First-principles data

r2SCAN+rVV10 gives a gain peak (mostly the O-H stretch of weakly hydrogen-bonded OH bonded to three La) in the infrared difference spectrum (after less before, reacting groups only, field normal to the surface, 20 cm-1 line width) of the step O-H* + O-HfCl3* → (O)2HfCl2* + HCl (earlier: HfCl4 binds at O-H and loses Cl as HCl) on hydroxylated hexagonal La2O3(0001) surface with 10.0 OH/nm² (slab model with a cell area of 1.2 nm²) (remark: not checked against measurements; one of several forms of this termination; the product may have lower forms) an infrared intensity gained (per cell, as that of one line of the same height) of 17 km/mol.
harmonic transition-state theory on optB88-vdW//rev-vdW-DF2 predicts that Cl abstraction by adsorbed Al(N(CH3)2)3 from CuCl* on Al/Cu-terminated η2-CuAl(001) (lattice axes ordered b < c < a), forming Al(N(CH3)2)3Cl* and Cu* (remark: the same calculation in rev-vdW-DF2 missed its lab check on barriers) has a log10 of the forward rate constant in s⁻¹ (200 °C, per site at unit coverages) of 1.3, a log10 of the forward rate constant in s⁻¹ (300 °C, per site at unit coverages) of 3.2, a log10 of the forward rate constant in s⁻¹ (400 °C, per site at unit coverages) of 4.5 and a log10 of the backward rate constant in s⁻¹ (300 °C, per site at unit coverages) of 5.1.
r2SCAN gives an O atom (bonded to 3 Ga; 3.34 Å from the defect) at interstitial H (charge -1; as a hydroxyl; nearest metals Ga at 2.4 Å, Ga at 2.6 Å, Ga at 2.6 Å, Ga at 2.7 Å and Ga at 2.8 Å) in amorphous Ga2O3 (remark: not checked against measurements; a learned potential made the glass; metals trap two of the electrons; includes a lasting rearrangement of the glass; without the cell's charged background, about 0.2 eV higher per unit of positive charge; with the core hole its sign may differ) an initial-state O 1s binding-energy shift (relative to its element's mean in the defect-free film) of 0.15 eV and an initial-state O 1s binding-energy shift (relative to the same atom without the defect) of -0.34 eV.
HSE06 predicts that Cu(Nb) in B-Nb2O5 (chemical potentials referenced to the elemental phases) (remark: a hybrid suits this metal reservoir poorly; not checked against measurements) has a formation energy with Fermi level in mid gap of 9.90 eV, a most stable charge with Fermi level in mid gap of -3 e, a formation energy with Fermi level at valence band top (charge +3) of 7.24 eV, a formation energy with Fermi level at valence band top (charge +1) of 9.25 eV, a formation energy with Fermi level at valence band top (charge 0) of 10.58 eV and a formation energy with Fermi level at valence band top (charge -3) of 16.02 eV.
ωB97X-D3(BJ) gives the gas-phase reaction SiH(CH3)(OH)2 + H2O → SiH(OH)3 + CH4 an activation entropy at 298 K and 1 bar (from separated reactants, singlet path) of -171.8 J/(mol K) and a zero-point contribution to the activation enthalpy (from separated reactants, singlet path) of 4.7 kJ/mol.
r2SCAN+rVV10 gives Pd(Hf) in CdI2-type HfS2 (remark: the spin is unsure) a unpaired electrons (charge 0) of 0.0.
RPBE on r2SCAN geometries gives Cr solute in TiN (#225) (chemical potentials bounded by the elemental phases or spontaneous vacancy formation, competing compounds not considered) (remark: not checked against measurements) an equilibrium activation energy of diffusion as an interstitial, from its most stable site (Ti-rich) of 6.21 eV and an equilibrium activation energy of diffusion as an interstitial, from its most stable site (N-rich) of 7.98 eV.
DD-r2SCAN predicts that Y(Hf)–V(O) in monoclinic HfO2 (charge-state-specific ground-state geometry) (remark: the supercell may bias an open shell's anisotropy; not checked against measurements) has a slope of the formation energy with tensile biaxial strain in the (001) plane (charge 0) of -58 meV/% and a slope of the formation energy with tensile strain under uniaxial stress along [100] (charge 0) of -35 meV/%.
DD-r2SCAN gives O on N's site next to a vacancy of N in β-Si3N4 (P63/m) (on the N site with 3 Si neighbours at a mean 1.73 Å and the N site with 3 Si neighbours at a mean 1.74 Å, net spin 1 μB at charge -1 and 0 μB at charge -2) a mass-weighted displacement ΔQ between the charge states (-1/-2) of 2.27 amu^½ Å and a largest displacement of an atom between the charge states (-1/-2) of 0.39 Å.
r2SCAN predicts that a Si vacancy near the interface of pseudomorphic Si on Si0.75Ge0.25(001) (2.0 Å into the Si from interface 1, at a site bonded to 4 Si) (remark: one site in one model; shallow levels aren't counted; a nearby site is lower; a lower state of another sort isn't counted) has a stable charge with the Fermi level at the VBM of Si0.75Ge0.25 of 0.00 e and a stable charge with the Fermi level at the CBM of Si0.75Ge0.25 of -2 e.
PBEsol + harmonic transition-state theory on rescaled r2SCAN geometries and vibrations predicts that migration of the boron interstitial in Ti2AlN (#194) (fastest diffusion direction, in the (001) plane, p(B2H6) = p(H2) = 1 bar, assuming a dilute solution and no compound formation) (remark: not checked against measurements) has a log10 of the permeability in atoms/(m s) (100 °C) of 1.1.
PBEsol predicts that the symmetric Σ17 (530)[001] tilt boundary in bcc Mo with Mn atoms at the interface (substitutional at Mo site, 1.15 solute atoms/nm²) (remark: the functionals differ on the solute's moment) has a magnetic moment of the Mn solute of 1.38 μB.
rev-vdW-DF2 gives a layer of F atoms adsorbed on the Cu(111) surface (5.9 F atoms per nm²) (remark: this method missed its lab check on pure metals) a mean adsorption energy per F atom (F taken from gaseous HF minus ½ H2, negative if exothermic) of -0.25 eV.
a collision-limit estimate on r2SCAN-D4//PBE0-D3(BJ) gives the gas-phase reaction ZnMePh → ZnMe + Ph (remark: not checked against measurements) a log10 of an upper bound on the high-pressure rate constant in s⁻¹ (200 °C) of -17.2, a log10 of an upper bound on the high-pressure rate constant in s⁻¹ (300 °C) of -11.0 and a log10 of an upper bound on the high-pressure rate constant in s⁻¹ (400 °C) of -6.6.
r2SCAN+rVV10//rev-vdW-DF2 gives the reaction Si2H6* → SiH3SiH2* + H* on Si-terminated tetragonal MoSi2(112) precovered with 5.6 I per nm² (1.24 nm² cell) (remark: the same calculation in rev-vdW-DF2 missed its lab check on clean surfaces' barriers; the barrier may be far too high, as the path may not begin at the reactant's lowest pose; the surface itself rearranges; the layer rearranges into a higher form than its reference, and a lower one may exist; the search may have missed a lower arrangement of the layer) an energy of the transition state relative to the gas-phase reactant of 0.33 eV and an energy of the transition state less that on the clean surface, both relative to the gas of 0.28 eV.
DD-PBE0 on HSE06 geometries gives Ga(As)–Si(As) in zinc-blende GaAs (#216) (charge +1, spin 1, about Cs symmetry, nucleus: As with 4 Ga at 2.45 to 2.48 Å, 3.88 Å from the atom with the most spin, mean of 2 alike) (remark: the ground state is unsure; the isotropic part lacks core polarization) an isotropic ⁷⁵As hyperfine coupling a of 11.2 MHz and an axial ⁷⁵As hyperfine coupling b (A∥ = a + 2b) of 7.21 MHz.